Computed values

| Formula | Space group | System | Functional | E_vac − E_CBM [eV] |
|---|---|---|---|---|
| B4CO4(110) surface | No. 82 | 16.1 Å thick film | DFT (PBEsol) | 2.97 |